| Crystal | Case | Theory | Remark | Shortest Sn-O distance from the solute [Å] | Shortest Sn-Cu distance from the solute [Å] | Bader charge of the Sn solute [e] | Voronoi volume of the Sn solute [Å³] |
|---|---|---|---|---|---|---|---|
| Sn segregant at the O-terminated Cu(111)/SiO2(0001) coincidence interface (SiO2 as α-quartz) | solute at its lowest-energy site, one per 0.66 nm², with SiO2 strained 2.8% and 2.8% to fit a 4:1 surface-cell match at 0° rotation | r2SCAN | an idealized interface, with no sites tried inside the SiO2 | 2.19 | 2.57 | 0.75 | 14.0 |